Simulation summary

zinc-blende GaP [F-43m, no. 216], Co_i defect, under the most favourable growth conditions for the dopant, Δμ_Co = -0.28 eV relative to the elemental phase by r²SCAN with HSE06 band edges (remark: a lower state may be missing; not checked against measurements) -> E_f(q = +1, E_F = E_VBM) 1.28 eV, E_f(q = 0, E_F = E_VBM) 2.67 eV, E_f(q = -1, E_F = E_VBM) 4.35 eV, E_form (E_F at midgap) 2.41 eV
the aqueous cleavage of the Ge-O bond of Ge(OH)3-OGeH3 (a cluster model of GeO2) by water, 3 further explicit waters, in pure water, associative path by ωB97M-V/C-PCM//B3LYP-D4 (remark: this method missed its lab check; in ωB97M-V/SMD it lies below a neighboring minimum, so is no barrier from that side) -> G_rel of the 1st TS (forming Ge–O bond, 25 °C, zero at separated reactants) 33.4 kJ mol⁻¹, G(TS2, 2 H transfers) − G(separated reactants) at 25 °C 69.0 kJ mol⁻¹, G(TS3, H transfer) − G(isolated reactants) at 25 °C 61.2 kJ mol⁻¹
BMe3 adsorbed on fluorinated monoclinic HfO2(-111), with 18.3 F per nm², coverage 0.76 per nm², intact by ωB97M-V//r²SCAN+rVV10 (remark: not checked against measurements; the surface is metastable, as it has a lower form) -> adsorption energy (negative if bound) -0.46 eV
interstitial H near the interface of ZrO2/SiO2 on Si(001), 6.5 Å into the Si from interface 1, the upper (001) face of Si against SiO2, bonded to 2 Si at charge +1, bonded to 1 Si at charge -1, Fermi level at the VBM of Si, against H2 molecules by r2SCAN (remark: one site in one model; its depth differs with its charge; not checked against measurements) -> formation energy (q = +1) 1.02 eV
CHCCCH2CHC* + O* → CHCCCHCHC* + OH* on Rh(211) by r²SCAN+rVV10//rev-vdW-DF2 (remark: not checked against measurements; the slab's lower magnetic state isn't used) -> ΔE of reaction with adsorbates at infinite separation -0.31 eV
gas-phase dissociation SiH3(hmds) → SiH3 + hmds, hmds: bis(trimethylsilyl)amido by B2GP-PLYP-D3(BJ)//ωB97X-D3(BJ) (remark: not checked against measurements) -> energy required to break the bond at T = 0 K 4.63 eV
InGaZnO4 (amorphous), O atom (bonded to 4 Zn; 2.61 Å from the defect) at interstitial H (charge -1; as H on metal; nearest metals Zn at 1.7 Å, Ga at 1.8 Å, Zn at 2.7 Å, Ga at 2.9 Å and Zn at 3.0 Å) by r2SCAN (remark: not checked against measurements; a learned potential made the glass; usually not the lowest form at this charge; without the cell's charged background, about 0.2 eV higher per unit of positive charge; with the core hole its sign may differ) -> O 1s binding energy shift in the initial-state approximation, relative to the O mean in the pristine film -0.15 eV, initial-state contribution to the O 1s binding energy shift, referenced to the same atom with no defect present -0.26 eV
free-standing (112) slab of tetragonal (P42/nmc) Hf0.5Zr0.5O2 with 8 cation layers, layered order with alternate Hf and Zr planes, 3.6 × 3.6 × 5.2 Å reference cell for indices, 1×2 in-plane repeat, no surface passivation by one-shot HSE06 on r²SCAN+rVV10 orbitals and geometries (remark: not checked against measurements; the film left that phase as it relaxed, and what it became depends on the search; the k-mesh can miss a band edge) -> two-surface average ionization energy (IE) 6.58 eV, electron affinity χ (two-surface average) 1.37 eV, computed band gap E_g (counting any surface states) 5.21 eV
wurtzite Al0.67Sc0.33N with Ge on 18.8% of the cation sites and compensating vacancies on 6.25% of the cation sites, stress-free, one quasi-random Al20Sc16Ge9N48 cell by HSE06 (remark: the same calculation in r2SCAN+rVV10 missed its lab check) -> kt2 (electromechanical coupling) 20.5 %
amorphous Ga2O3, Ga atom (bonded to 5 O; 3.09 Å from the defect) at an O vacancy holding one H (charge -1; as H on metal; the missing O was bonded to 3 Ga; nearest metals Ga at 1.6 Å, Ga at 1.6 Å, Ga at 2.1 Å, Ga at 3.3 Å and Ga at 3.4 Å) by r2SCAN (remark: such values missed their lab check; a learned potential made the glass; metals trap two of the electrons, and in HSE06 such forms are almost never as stable as charge +1; the sign means little, as η is near 1) -> C_Q(⁷¹Ga) -9.7 MHz, η (EFG) 0.97
amorphous indium gallium zinc oxide with an atomic ratio of In:Ga:Zn = 1:1:2, O atom (bonded to 1 In and 3 Zn at 1.90 to 2.07 Å), sample 4, generated by quenching, no defect introduced by LAK on r²SCAN geometries (remark: such values missed their lab check; a learned potential made the glass) -> ¹⁷O QCC (C_Q) -3.22 MHz
Mo [Im-3m, no. 229], [1-11] step on the (110) surface, vicinal (4 3 -1), 8.9 Å terraces, step height 1 ML, no reconstruction, Mo site with CN = 12 for r_cut = 3.25 Å by PBEsol -> z − z_bulk (z along the outward normal of the vicinal surface) 0.04 Å, mean bond-length relaxation (d − d_bulk)/d_bulk -0.5 %, centroid of the occupied d-projected DOS with respect to E_F -2.54 eV